MnTiF$_{6}$·6H$_{2}$O (R-3, No. 148)
functional: r²SCAN+U+rVV10
Pugh's ratio B/G: 1.03
compressional wave velocity: 2.93 km s⁻¹
transverse acoustic velocity: 1.90 km s⁻¹
v$_{m}$: 2.09 km s⁻¹
Θ$_{D}$: 289 K
minimum lattice thermal conductivity: 0.81 W m-1 K-1

Ag$_{6}$BaGa$_{2}$ (P4/mmm, No. 123)
functional: r2SCAN meta-GGA
remark: metallic, and in good metals electrons carry most of the heat
Pugh's ratio B/G: 3.18
compressional wave velocity: 3.41 km s⁻¹
transverse acoustic velocity: 1.60 km s⁻¹
v$_{m}$: 1.81 km s⁻¹
Θ$_{D}$: 196 K
minimum lattice thermal conductivity: 0.49 W m-1 K-1

TiMoAs (P-62m)
functional: r2SCAN meta-GGA
remark: metallic, and in good metals electrons carry most of the heat
Pugh's ratio B/G: 2.14
compressional wave velocity: 6.39 km s⁻¹
transverse acoustic velocity: 3.43 km s⁻¹
v$_{m}$: 3.83 km s⁻¹
Θ$_{D}$: 457 K
minimum lattice thermal conductivity: 1.2 W m-1 K-1

CuS$_{4}$Sb$_{2}$ (Fd-3m, No. 227)
functional: r2SCAN meta-GGA
remark: metallic, and in good metals electrons carry most of the heat
Pugh's ratio B/G: 2.75
compressional wave velocity: 4.80 km s⁻¹
transverse acoustic velocity: 2.38 km s⁻¹
v$_{m}$: 2.67 km s⁻¹
Θ$_{D}$: 282 K
minimum lattice thermal conductivity: 0.67 W m-1 K-1